Simulation summary

DFT-r2SCAN run on Cd3Hg4ZnS8 [Pm], Ag substituting for Cd (site 3 of 3), 1 in 6 finished: substitution energy E_sub = 2.1 eV
HSE06+D3(BJ) run on monoclinic TiMo2S3Se3 [No. 8], P substituting for S (next to 1 Mo and 2 Ti), on 1 of 9 sublattice sites (remark: doubtful: it includes the strain energy of another functional's geometry) finished: substitution energy E_sub = 2.3 eV
DFT-r2SCAN run on ScHfPd6 [P4/mmm], Cd substituting for Pd (next to 4 Hf and 8 Pd), 1 in 24 (remark: doubtful) finished: substitution energy E_sub = 0.8 eV
DFT-PBEsol run on monoclinic Ge8S3Se4Te [No. 8], Br substituting for Se (site 2 of 4), on 1 of 12 sublattice sites finished: substitution energy E_sub = 0.5 eV
DFT-PBEsol run on Cu2CoSnSe4 [I-42m], Bi substituting for Sn, 1 in 4 finished: substitution energy E_sub = 0.7 eV
PET-OMat-S (machine-learned potential) run on tetragonal Sc2AgSi2 [No. 127], Zr substituting for Sc, on 1 of 12 sublattice sites finished: substitution energy E_sub = -0.1 eV
r²SCAN+rVV10+SOC run on trigonal SnGe5Si2 [No. 156], As substituting for Si (site 4 of 4), on 1 of 12 sublattice sites (remark: doubtful: it includes the strain energy of another functional's geometry) finished: substitution energy E_sub = 0.5 eV
PET-OMat-S (machine-learned potential) run on L12 AuCu3 [No. 221], Co substituting for Au, on 1 of 8 sublattice sites finished: substitution energy E_sub = 0.9 eV
SevenNet-l3i5 (machine-learned potential) run on monoclinic Ca2LaRuO6 [No. 7], Na substituting for Ca (6-fold site), on 1 of 8 sublattice sites (remark: not the ground state) finished: substitution energy E_sub = 3.0 eV
DFT-r2SCAN run on orthorhombic Cu2CdSiS4 [No. 31], Sb substituting for Cd, on 1 of 4 sublattice sites finished: substitution energy E_sub = 2.7 eV
optB86b-vdW run on monoclinic Mg2Zn4S3Se3 [No. 6], Br substituting for Se (site 3 of 3), on 1 of 6 sublattice sites (remark: doubtful: it includes the strain energy of another functional's geometry) finished: substitution energy E_sub = 1.1 eV
DFT-HSE06 run on Nb2Mn3Pt [R-3m], Pd substituting for Pt, 1 in 4 (remark: doubtful: the cell isn't fully relaxed) finished: substitution energy E_sub = 0.9 eV
TM run on cubic Ca3MgN [No. 221], Bi substituting for Mg, on 1 of 8 sublattice sites (remark: doubtful: it includes the strain energy of another functional's geometry) finished: substitution energy E_sub = -2.5 eV
DFT-HSE06 run on monoclinic CaLa2CSn [No. 10], Ga substituting for Sn, on 1 of 6 sublattice sites (remark: doubtful: it includes the strain energy of another functional's geometry) finished: substitution energy E_sub = 1.6 eV
DFT (LDA) run on trigonal ZrPtS3Se [No. 156], Sb substituting for S (site 3 of 3), on 1 of 12 sublattice sites (remark: doubtful: it includes the strain energy of another functional's geometry) finished: substitution energy E_sub = 2.5 eV
DFT-PBEsol run on orthorhombic CoNi3Si8 [No. 69], Sn substituting for Si, on 1 of 16 sublattice sites finished: substitution energy E_sub = 1.5 eV
SCAN+rVV10 run on Pb2CdSnSe4 [P2/m], Cu substituting for Cd, 1 in 4 (remark: doubtful: it includes the strain energy of another functional's geometry) finished: substitution energy E_sub = 1.1 eV
PET-MAD-S 1.6 (machine-learned potential) run on triclinic Ba2Mg2Ga [No. 2], Al substituting for Ga, on 1 of 6 sublattice sites finished: substitution energy E_sub = 0.5 eV
HSE06+D3(BJ) run on Bi2Te3-type In2Te3 [R-3m], Al substituting for In, 1 in 14 finished: substitution energy E_sub = -0.2 eV
PET-OMat-S (machine-learned potential) run on Cd2Zn2SeTe3 [C2], I substituting for Te (site 1 of 2), 1 in 12 finished: substitution energy E_sub = 0.3 eV
r²SCAN+D3(BJ) run on BaYAgS2Se [Cmcm], Sb substituting for Se, 1 in 6 finished: substitution energy E_sub = 3.2 eV
DFT-PBEsol run on Cs3Li2Br5 [Cm], Se substituting for Br (3-fold site), 1 in 15 finished: substitution energy E_sub = 2.8 eV
DFT-HSE06 run on rhombohedral zinc orthosilicate [No. 148], Mg substituting for Zn (site 2 of 2), on 1 of 12 sublattice sites (remark: doubtful: it includes the strain energy of another functional's geometry) finished: substitution energy E_sub = -2.6 eV
PET-OMAD-S (machine-learned potential) run on In3AlAsSb3 [Amm2], Ge substituting for As, 1 in 4 finished: substitution energy E_sub = 0.9 eV
DFT-r2SCAN run on orthorhombic Pd7CuP2 [No. 69], Au substituting for Pd (12-fold site), on 1 of 21 sublattice sites finished: substitution energy E_sub = 0.0 eV
DFT (LDA) run on monoclinic HfSn3S5Se3 [No. 8], Br substituting for Se (site 2 of 3), on 1 of 6 sublattice sites (remark: doubtful: it includes the strain energy of another functional's geometry) finished: substitution energy E_sub = -0.9 eV
DFT-HSE06 run on thortveitite-type YPS, Na substituting for Y, on 1 of 6 sublattice sites (remark: doubtful: it includes the strain energy of another functional's geometry) finished: substitution energy E_sub = 11.0 eV
PET-OMAD-S (machine-learned potential) run on tetragonal SrCa2Zn2 [No. 127], Mg substituting for Zn, on 1 of 12 sublattice sites finished: substitution energy E_sub = 0.4 eV
r²SCAN+rVV10 run on monoclinic Cd5S3Te2 [No. 8], Br substituting for Te, on 1 of 6 sublattice sites (remark: doubtful: it includes the strain energy of another functional's geometry) finished: substitution energy E_sub = 0.2 eV
DFT-r2SCAN run on triclinic In3Ga2AsSb4 [No. 1], Pb substituting for In (next to 1 As and 3 Sb), on 1 of 9 sublattice sites (remark: doubtful) finished: substitution energy E_sub = 1.1 eV
SOGGA run on cubic barium silicide, Zr substituting for Ba, on 1 of 8 sublattice sites (remark: doubtful) finished: substitution energy E_sub = 1.7 eV
DFT-PBEsol run on tetragonal Sr2PdGa10 [No. 139], Ba substituting for Sr, on 1 of 4 sublattice sites (remark: doubtful: it relaxed to a cell whose proportions differ from the given one's by over 8%) finished: substitution energy E_sub = -0.1 eV